With r²SCAN, we obtain for the pair of substitutional Ti on the Al site and off-centre substitutional O on the Ni site in AlNi in Pm-3m, cubic (CsCl structure, 108-atom host supercell, relaxed distance 4.50 Å, ideal site distance 4.75 Å, no common host neighbors, O with 4 Al and 1 Ni neighbors) (remark: not checked against measurements; may include binding to the vacancy beside O) a binding energy (positive if they attract) of 0.058 eV.

With RPBE-D3(0) on r²SCAN+rVV10 geometries, we obtain for one F atom on free-standing graphene with a six-atom hole (one ring) whose 6 rim atoms are replaced by N (remark: barely checked against measurements) a binding energy (at its deepest site, against the free atom, positive if bound) of 1.49 eV, an energy relative to ½ F2 (at its deepest site) of -0.52 eV and an energy relative to an adatom on the pristine sheet (at its deepest site) of 0.04 eV.

Calculations on interstitial H paired with Cu substituting for Mo in Mo in Im-3m, cubic (108-site supercell, pair separation 3.60 Å, 1 common host neighbor, H coordinated by 4 Mo) with RPBE on rescaled r²SCAN geometries (remark: not checked against measurements) yield a binding energy (positive if they attract) of 0.053 eV.

With RPBE on rescaled r²SCAN geometries, we obtain for the Mo-Ti complex formed by replacing two Cu atoms with one Mo and one Ti in Cu in Fm-3m, cubic (108-site supercell, pair separation 2.49 Å, lattice-site separation 2.53 Å, 4 common host neighbors) (remark: the same calculation in r2SCAN missed its lab check on indium's pairs in Cu and Ag; the interaction reaches far, so further shells and periodic images may matter) a binding energy (positive if they attract) of 0.517 eV.

With HSE06+rVV10 on r²SCAN+rVV10 geometries, we obtain for one Nb atom on a free-standing trigonal-prismatic (1H) MoSe$_2$ monolayer missing one Se atom from its upper face (remark: the same calculation in r2SCAN+rVV10 missed its lab check) a binding energy (at its deepest site, against the free atom, positive if bound) of 5.82 eV and an energy relative to an adatom on the pristine sheet (at its deepest site) of -3.55 eV.

Calculations on a pair of N atoms occupying interstitial sites in Rh in Fm-3m, cubic (supercell: 108 sites, separation: 2.88 Å, shared host neighbors: 2, Rh neighbors of each N: 6) with r²SCAN (remark: not checked against measurements) yield a binding energy (positive if they attract) of -0.207 eV.

Calculations on the defect pair of platinum and off-center nitrogen, each replacing one nickel atom, in NiSi in Pnma, orthorhombic (MnP-type structure, 96-site supercell) with r²SCAN (remark: not checked against measurements; may include binding to the vacancy beside N) yield a binding energy (of the most stable configuration found, positive if they attract) of 0.357 eV.

Calculations on single Y atom on free-standing monolayer 1H-MoSe$_2$ with one Se of the top layer substituted by O with r²SCAN+rVV10 (remark: this method missed its lab check) yield a binding energy (at its deepest site, against the free atom, positive if bound) of 3.66 eV, an energy relative to the free atom (at the transition state for passing through) of -0.93 eV, an energy relative to bulk Y (at its deepest site) of 0.67 eV, an energy relative to bulk Y (at the transition state for passing through) of 3.40 eV, an energy relative to an adatom on the pristine sheet (at its deepest site) of -1.50 eV and an energy relative to an adatom on the pristine sheet (at the transition state for passing through) of 1.23 eV.

With r²SCAN, we obtain for a pair of C atoms occupying interstitial sites in Co in Fm-3m, cubic (supercell: 108 sites, separation: 2.68 Å, shared host neighbors: 2, Co neighbors of each C: 6) (remark: not checked against measurements; r2SCAN overstates cobalt's moment) a binding energy (positive if they attract) of 0.137 eV.

Calculations on one Ta atom on free-standing monolayer 1H-NbS2 with one S vacancy in the upper face with rev-vdW-DF2 (remark: the same calculation in r2SCAN+rVV10 missed its lab check; at its deepest site the atom has taken the place of one Nb, which it pushed off) yield a binding energy (at its deepest site, against the free atom, positive if bound) of 7.43 eV, an energy relative to bulk Ta (at its deepest site) of 0.83 eV and an energy relative to an adatom on the pristine sheet (at its deepest site) of 0.49 eV.

With RPBE on rescaled r²SCAN geometries, we obtain for the C-O interstitial pair in AlRu in Pm-3m, cubic (CsCl type structure, 108-site supercell, 2.49 Å apart, sharing 1 host neighbour, C beside 2 Al and 4 Ru, O beside 2 Al and 2 Ru) (remark: not checked against measurements) a binding energy (positive if they attract) of -0.619 eV.

With r²SCAN+rVV10, we obtain for single Ca atom on free-standing monolayer 1H-WSe$_2$ with one Se of the top layer substituted by O (remark: this method missed its lab check) a binding energy (at its deepest site, against the free atom, positive if bound) of 1.96 eV, an energy relative to the free atom (at the transition state for passing through) of 2.62 eV, an energy relative to bulk Ca (at its deepest site) of 0.27 eV, an energy relative to bulk Ca (at the transition state for passing through) of 4.86 eV, an energy relative to an adatom on the pristine sheet (at its deepest site) of -0.99 eV and an energy relative to an adatom on the pristine sheet (at the transition state for passing through) of 3.59 eV.

Calculations on interstitial O paired with Mo substituting for Ru in Ru in P6$_3$/mmc, hexagonal (96-site supercell, pair separation 2.78 Å, 3 common host neighbors, O coordinated by 4 Ru) with RPBE on rescaled r²SCAN geometries (remark: not checked against measurements) yield a binding energy (positive if they attract) of -0.003 eV.

Calculations on the In-Ni pair (In on Ag's site and Ni on Ag's site) in Ag in Fm-3m (108-site supercell, 5.03 Å apart, on lattice sites 5.03 Å apart, sharing 2 host neighbours) with RPBE on rescaled r²SCAN geometries (remark: the same calculation in r2SCAN missed its lab check on indium's pairs in Cu and Ag; may not be converged with the k-mesh) yield a binding energy (positive if they attract) of -0.013 eV.

Calculations on Mn on free-standing pristine graphene under +2% biaxial strain (tensile) with r²SCAN+rVV10 (remark: this method missed its lab check; may not be converged) yield a binding energy (at its deepest site, against the free atom, positive if bound) of 0.58 eV, an energy relative to the free atom (at the transition state for passing through) of 7.07 eV, an energy relative to bulk Mn (at its deepest site) of 2.87 eV and an energy relative to bulk Mn (at the transition state for passing through) of 10.53 eV.

With RPBE-D3(0) on r²SCAN+rVV10 geometries, we obtain for one Cl atom on defective freestanding ML 1H-WSe$_2$ (single Se vacancy in the top plane) (remark: barely checked against measurements) a binding energy (at its deepest site, against the free atom, positive if bound) of 2.56 eV, an energy relative to ½ Cl2 (at its deepest site) of -1.26 eV and an energy relative to an adatom on the pristine sheet (at its deepest site) of -1.50 eV.

Calculations on one Se atom on free-standing pristine monolayer 1H-WSe2 with RPBE-D3(0) on r²SCAN+rVV10 geometries (remark: barely checked against measurements) yield a binding energy (at its deepest site, against the free atom, positive if bound) of 1.34 eV.

With HSE06-D3(BJ) on r²SCAN+rVV10 geometries, we obtain for defect-free freestanding graphene with one S atom on it (remark: barely checked against measurements) a binding energy (at its deepest site, against the free atom, positive if bound) of 0.53 eV.

Calculations on interstitial N paired with Mo substituting for Al in Al in Fm-3m, cubic (periodic simulation cell of 108 sites) with PBEsol on rescaled r²SCAN geometries (remark: not checked against measurements; the interaction reaches far, so further shells and periodic images may matter; may not be converged with the k-mesh) yield a binding energy (of the most stable configuration found, positive if they attract) of 0.106 eV.

Calculations on interstitial H paired with Mn substituting for Ir in Ir in Fm-3m, cubic (periodic simulation cell of 108 sites) with RPBE on rescaled r²SCAN geometries (remark: not checked against measurements) yield a binding energy (of the most stable configuration found, positive if they attract) of 0.146 eV.

Calculations on one Ca atom on free-standing monolayer 1H-WS2 with O in place of one S of the upper face with RPBE on r²SCAN+rVV10 geometries (remark: the same calculation in r2SCAN+rVV10 missed its lab check) yield a binding energy (at its deepest site, against the free atom, positive if bound) of 0.88 eV, an energy relative to the free atom (at the transition state for passing through) of 6.57 eV, an energy relative to an adatom on the pristine sheet (at its deepest site) of -0.63 eV and an energy relative to an adatom on the pristine sheet (at the transition state for passing through) of 6.82 eV.

With RPBE-D3(0) on r²SCAN+rVV10 geometries, we obtain for one O atom on free-standing monolayer h-BN with a single B vacancy whose 3 rim atoms are replaced by O (remark: barely checked against measurements) a binding energy (at its deepest site, against the free atom, positive if bound) of 1.76 eV, an energy relative to ½ O2 (at its deepest site) of 1.12 eV and an energy relative to an adatom on the pristine sheet (at its deepest site) of -0.16 eV.

With HSE06+rVV10 on r²SCAN+rVV10 geometries, we obtain for a single Ti atom on a free-standing 1H-MoS$_2$ sheet one layer thick, with one S vacancy on its upper face, stretched 2% biaxially (remark: the same calculation in r2SCAN+rVV10 missed its lab check) a binding energy (at its deepest site, against the free atom, positive if bound) of 5.28 eV, an energy relative to the free atom (at the transition state for passing through) of -1.79 eV, an energy relative to an adatom on the pristine sheet (at its deepest site) of -2.73 eV and an energy relative to an adatom on the pristine sheet (at the transition state for passing through) of 0.76 eV.

With r²SCAN+rVV10, we obtain for lone cadmium atom on a free-standing one-layer 1T-PtS$_2$ membrane with two S vacancies, one in each face and as near each other as possible (remark: this method missed its lab check; the empty opening is metastable) a binding energy (at its deepest site, against the free atom, positive if bound) of 1.50 eV, an energy relative to the free atom (at the transition state for passing through) of -0.12 eV, an energy relative to bulk Cd (at its deepest site) of -0.18 eV, an energy relative to bulk Cd (at the transition state for passing through) of 1.21 eV, an energy relative to an adatom on the pristine sheet (at its deepest site) of -1.19 eV and an energy relative to an adatom on the pristine sheet (at the transition state for passing through) of 0.19 eV.